First-principles data

## Cs2F6GaRb (Fm-3m)
r²SCAN results
conduction-band effective mass: 0.46 m_e

## BeMnS3Tl (Cmcm)
r²SCAN results
conduction-band effective mass: 1.30 m_e

## Ba2LaBiO6 (I4/m)
r²SCAN results
conduction-band effective mass: 0.50 m_e

## B2CuO6Sn (P-1)
r²SCAN results
conduction-band effective mass: 29.00 m_e

## AgCaSe3Y (C2/m)
r²SCAN results
conduction-band effective mass: 0.42 m_e

## Rb2Ga2As2O (C2/m)
r2SCAN+rVV10 results
conduction-band effective mass: 0.30 m_e

## LaO9Sb3 (Cmcm)
r²SCAN results
conduction-band effective mass: 0.38 m_e

## HfMg6S8 (Fm-3m)
r²SCAN results
conduction-band effective mass: 0.88 m_e

## Br5FePb (C2/c)
r2SCAN+U+rVV10 results
conduction-band effective mass: 18.00 m_e

## InTe3YZn (P21/m)
r2SCAN+rVV10 results
conduction-band effective mass: 0.26 m_e

## Ca2GeSe4Sn (P2/m)
r2SCAN+rVV10 results
conduction-band effective mass: 0.28 m_e

## CeTiV2O6 (P1)
r2SCAN+U results
conduction-band effective mass: 21.00 m_e

## LaO3PtRb (C2/m)
r²SCAN results
conduction-band effective mass: 0.42 m_e

## Ag2AlInSe4 (I-4)
r2SCAN+rVV10 results
conduction-band effective mass: 0.13 m_e

## CN2O4Pr2Si (P-1)
r²SCAN results
conduction-band effective mass: 1.60 m_e

## Br6SrZn2 (C2/c)
r2SCAN+rVV10 results
conduction-band effective mass: 0.40 m_e

## GdSe3TlZn (Cmcm)
r2SCAN+rVV10 results
conduction-band effective mass: 1.90 m_e

## Hf6O13Rb2 (C2/m)
r²SCAN results
conduction-band effective mass: 0.64 m_e

## Br2IIn3 (I4/mmm)
r2SCAN+rVV10 results
conduction-band effective mass: 0.31 m_e

## Br6RbSc2 (C2/m)
r2SCAN+rVV10 results
conduction-band effective mass: 4.80 m_e

## C2Cl6S7 (P-1)
r2SCAN+rVV10 results
conduction-band effective mass: 3.40 m_e

## C4H12F10N2Th2 (P21/c)
r2SCAN+rVV10 results
conduction-band effective mass: 26.00 m_e

## ClFNa6O8S2 (Fm-3m)
r²SCAN results
conduction-band effective mass: 0.56 m_e

## AgGaSe2 (P-4m2)
r2SCAN+rVV10 results
conduction-band effective mass: 0.09 m_e

## Eu3NbO7 (P-1)
r²SCAN results
conduction-band effective mass: 47.00 m_e

## C7H8AgN3O4 (P-1)
r2SCAN+rVV10 results
conduction-band effective mass: 4.80 m_e

## C7H3Br2N (C2/m)
r2SCAN+rVV10 results
conduction-band effective mass: 8.20 m_e

## Se4ThTl4 (C2/m)
r2SCAN+rVV10 results
conduction-band effective mass: 0.82 m_e

## FeTaO4 (Cmmm)
r2SCAN+U results
conduction-band effective mass: 3.50 m_e

## AgS3SnY (C2/m)
r²SCAN results
conduction-band effective mass: 0.30 m_e

## CsK2ScCl6 (R3)
r2SCAN+rVV10 results
conduction-band effective mass: 36.00 m_e

## Ru2SiZr (Fm-3m)
r²SCAN results
conduction-band effective mass: 0.71 m_e